* isolated slab with 6 metal-atom layers built from bulk ferroelectric Pca21 HfO2 in the (001) orientation, P ∥ c, 1×2 supercell of area 52 Å², 2 OH⁻/H⁺ adsorbate pairs on the +/− polar faces, 2 Dy on Hf sites plus 1 V_O, dopants in the first cation layer at the − face: one-shot HSE06 on r2SCAN+rVV10 orbitals and geometries (remark: the same calculation in r2SCAN+rVV10 missed its lab check; the doped film is only metastable with the dopants in the middle) segregation energy from the film's middle (negative if favorable) -0.267 eV per Dy